DFT-r2SCAN gives osmium replacing gallium (OsGa) in GaP (charge +1, atom: P with 1 Os at 2.27 Å and 3 Ga at 2.41 Å, 2.3 Å from the defect) a P Bader charge q (ground state) of -0.54 e and a Bader charge difference Δq of P (defective minus pristine crystal) of 0.26 e.